Computed values

Formula & Space group & Method & Mean electron mass [electron masses] \\
\hline
Ta₂ScYO₈ & P2 & DFT-LDA & 1.82 \\